With MS-PBEl, we obtain for trigonal Nb4Ta3Mo2 in P-3m1 a density of electronic states g(E) within roughly 0.2 eV on either side of the Fermi level of 1.025 states/eV per atom.